First-principles data

formula	system	theory	remark	result
bare Co(0001) surface	surface Co atom (bonded to 9 Co, and to Cl and Mo of the adsorbate; 0.1 Å above the adsorbate-free surface's top heavy atom; one of 4 alike) beside intact adsorbed MoCl5, surface concentration Γ = 1.19 nm⁻²	r2SCAN ΔSCF on r2SCAN+rVV10 geometries	its lab check passed, but had no case like this; at best metastable, as a reacted form is lower; about the mean of a spin-split line	Co 2p3/2 core-level shift with respect to the substrate line -0.20 eV; initial-state term of ΔE$_{B}$(Co 2p3/2) relative to the substrate line -0.14 eV; relaxation contribution to the Co 2p3/2 chemical shift with respect to the substrate peak -0.06 eV
bare CoSi2(111), ending in a Si-Co-Si trilayer	surface Co atom (bonded to 7 Si, and to Cl of the adsorbate; 0.5 Å below the adsorbate-free surface's top heavy atom; one of 2 alike) beside reacted Cl2 (split into 2 × Cl (on Co and Si)), coverage 0.91 per nm²	PBEsol ΔSCF on r2SCAN+rVV10 geometries	its lab check passed, but had no case like this; other products may be lower	Co 2p3/2 core-level shift with respect to the substrate line -0.29 eV